Calculated properties

| formula | case | theory | remark | net s spin on the atom (in its PAW sphere) [electrons] | net p spin on the atom (in its PAW sphere) [electrons] |
|---|---|---|---|---|---|
| InGaZnO4 (amorphous, quench rate = 270 K/ps) | O atom (neighbours Ga at 1.88 Å (which has 4 O), Ga at 1.92 Å (4 O), In at 2.23 Å (4 O); 2.97 Å from the defect) at an O vacancy holding one H (charge 0; as H on metal; the missing O was bonded to 1 In and 2 Ga; nearest metals Ga at 1.7 Å, Ga at 1.7 Å, Zn at 2.9 Å, In at 3.4 Å and Zn at 3.5 Å) | LAK on r2SCAN geometries | a learned potential made the glass; this form is never the stable one in HSE06 | 0.006 | 0.056 |